Computed values

Formula  Case  Functional  Remark  Result
reaction Ir(CH3C(O)CHC(CH2)O)(acac)* → Ir(acac)* + CH3C(O)CHC(CH2)O* on Si-terminated IrSi(011) (axes b < a < c)  acac: acetylacetonate  harmonic transition-state theory on r2SCAN+rVV10//rev-vdW-DF2  the same calculation in rev-vdW-DF2 missed its lab check on barriers; the barrier may be far too high, as the path may not begin at the reactant's lowest pose  log10 of the forward rate constant in s⁻¹ (200 °C) 1.0
dissociation of adsorbed AlHCl into AlH* and Cl* on Al-terminated Ni2Al3(10-11)  -  harmonic transition-state theory on r2SCAN+rVV10//rev-vdW-DF2  the same calculation in rev-vdW-DF2 missed its lab check on barriers  log10 of the forward rate constant in s⁻¹ (200 °C) 9.5; log10 of the forward rate constant in s⁻¹ (300 °C) 10.0; log10 of the forward rate constant in s⁻¹ (400 °C) 10.4; log10 of the backward rate constant in s⁻¹ (300 °C, per site at unit coverages) 7.2
BHCl2* dissociation to BCl2* + H* at the (100) surface of rhodium  -  harmonic transition-state theory on rev-vdW-DF2  this method missed its lab check on barriers; the saddle is mainly another motion than the bond's breaking; further bonds break past the saddle  log10 of the forward rate constant in s⁻¹ (200 °C) 12.7; log10 of the forward rate constant in s⁻¹ (300 °C) 12.7; log10 of the forward rate constant in s⁻¹ (400 °C) 12.7; log10 of the backward rate constant in s⁻¹ (300 °C, per site at unit coverages) 9.7; log10 of the reaction probability per collision from the gas (300 °C) 0.0
the reaction SiI2CH3* → SiICH3* + I* on Si/Ti-terminated Ti5Si3(0001)  -  harmonic transition-state theory on r2SCAN+rVV10//rev-vdW-DF2  the same calculation in rev-vdW-DF2 missed its lab check on barriers; run without spin, with rev-vdW-DF2's change with spin added; the program warned about an electronic state; no saddle was found on the path  log10 of the forward rate constant in s⁻¹ (200 °C) 5.1; log10 of the forward rate constant in s⁻¹ (300 °C) 6.7; log10 of the forward rate constant in s⁻¹ (400 °C) 7.8; log10 of the backward rate constant in s⁻¹ (300 °C, per site at unit coverages) -4.6
splitting of surface-bound Al(C2H5)2(acac) into Al(C2H5)2 and acac adsorbates on the RuAl(110) surface terminated by aluminum and ruthenium  acac: acetylacetonate  harmonic transition-state theory on RPBE//rev-vdW-DF2  the reactant is unbound in this method, so this means little  log10 of the forward rate constant in s⁻¹ (200 °C) 7.6; log10 of the forward rate constant in s⁻¹ (300 °C) 8.6; log10 of the forward rate constant in s⁻¹ (400 °C) 9.4
surface reaction SiH3N(CH3)2* → N(CH3)2* + SiH3* over Si-terminated tetragonal WSi2(112) pre-covered by 14.5 Si atoms per square nanometre  slab cell with a surface area of 1.24 nm²  harmonic transition-state theory on RPBE//rev-vdW-DF2  the search may have missed a lower arrangement of the layer; may be too fast, as any rise to the separated fragments isn't counted  log10 of the forward rate constant in s⁻¹ (200 °C) 8.4; log10 of the forward rate constant in s⁻¹ (300 °C) 9.1; log10 of the forward rate constant in s⁻¹ (400 °C) 9.6; log10 of the reaction probability per collision from the gas (300 °C) -8.8
CCCH2O* dissociation to CH2CC* + O* at the (100) surface of iridium  -  harmonic transition-state theory on RPBE//rev-vdW-DF2  -  log10 of the forward rate constant in s⁻¹ (200 °C) 6.0; log10 of the forward rate constant in s⁻¹ (300 °C) 7.4; log10 of the forward rate constant in s⁻¹ (400 °C) 8.3; log10 of the backward rate constant in s⁻¹ (300 °C, per site at unit coverages) 2.0
reaction Ru(CH2CHCH2)2(cod)* + O* → Ru(CH2CHCH2)(CH2CHCH)(cod)* + OH* on Ru(0001) precovered with 7.5 O per nm²  1.59 nm² cell, cod: 1,5-cyclooctadiene  harmonic transition-state theory on rev-vdW-DF2  this method missed its lab check on clean surfaces' barriers; may be too fast, as any rise to the separated fragments isn't counted  log10 of the forward rate constant in s⁻¹ (200 °C, per site at unit coverages) -1.0; log10 of the forward rate constant in s⁻¹ (300 °C, per site at unit coverages) 1.3; log10 of the forward rate constant in s⁻¹ (400 °C, per site at unit coverages) 3.0
the reaction Ta(CH3)3Cl2* + H* → Ta(CH3)2Cl2* + CH4* on Al-terminated Al3Ta(110) precovered with 17.2 H per nm²  1.4 nm² cell  harmonic transition-state theory on rev-vdW-DF2  this method missed its lab check on clean surfaces' barriers; the surface itself rearranges; the layer rearranges into a higher form than its reference, and a lower one may exist; the barrier may be too high, as the path starts above the reactants' lowest state; the search may have missed a lower arrangement of the layer; may include a further rebuilding of the surface; may be too fast, as any rise to the separated fragments isn't counted  log10 of the forward rate constant in s⁻¹ (200 °C, per site at unit coverages) -15.0; log10 of the forward rate constant in s⁻¹ (300 °C, per site at unit coverages) -10.1; log10 of the forward rate constant in s⁻¹ (400 °C, per site at unit coverages) -6.6
the reaction COH* → CO* + H* on Hf/N-terminated HfN(100)  -  harmonic transition-state theory on RPBE//rev-vdW-DF2  -  log10 of the forward rate constant in s⁻¹ (200 °C) 4.8; log10 of the forward rate constant in s⁻¹ (300 °C) 6.2; log10 of the forward rate constant in s⁻¹ (400 °C) 7.1; log10 of the backward rate constant in s⁻¹ (300 °C, per site at unit coverages) -12.6
*MoF5 → *MoF4 + *F on CH3*-precovered Mo(110), 7.1 CH3* nm⁻²  slab cell with a surface area of 1.12 nm²  harmonic transition-state theory on RPBE//rev-vdW-DF2  the layer rearranges into a higher form than its reference, and a lower one may exist; the barrier may be too high, as the path starts above the reactants' lowest state; may be too fast, as any rise to the separated fragments isn't counted  log10 of the forward rate constant in s⁻¹ (200 °C) 6.3; log10 of the forward rate constant in s⁻¹ (300 °C) 7.5; log10 of the forward rate constant in s⁻¹ (400 °C) 8.3
dissociation of adsorbed Al(N(CH3)2)Br2 into adsorbed AlBr2 and adsorbed N(CH3)2 on Al-terminated D023-ZrAl3(110)  -  harmonic transition-state theory on optB88-vdW//rev-vdW-DF2  the same calculation in rev-vdW-DF2 missed its lab check on barriers  log10 of the forward rate constant in s⁻¹ (200 °C) 5.2; log10 of the forward rate constant in s⁻¹ (300 °C) 6.7; log10 of the forward rate constant in s⁻¹ (400 °C) 7.7; log10 of the backward rate constant in s⁻¹ (300 °C, per site at unit coverages) 6.5; log10 of the reaction probability per collision from the gas (300 °C) 0.0